Computed values

aqueous species Mn(OH)(H2O)5⁺, geometry: octahedral, multiplicity: 6 by ωB97M-V/SMD//B3LYP-D4 with no outer waters -> Wiberg bond order from Mn to hydroxide 0.33, lowest Wiberg bond order from Mn to water 0.12, highest Wiberg bond order from Mn to water 0.13